Computed values

At the HSE06 level, C4 Mo1 Ti2 Zr1 [C2/m, monoclinic] shows a calculated energy gap of 0.00 eV.
At the HSE06@PBE level, orthorhombic NaTaO3 [Pnma] shows a calculated energy gap of 4.51 eV. In experiments on it, the band gap is 3.91 eV.
According to HISS, Ca1 Ni1 O3 Pt3 S5 [Cm, monoclinic] (remark: not the ground state) has a calculated energy gap of 1.94 eV.
According to AK13, MnGaNO [Pca21] (remark: not the ground state) has a calculated energy gap of 0.74 eV.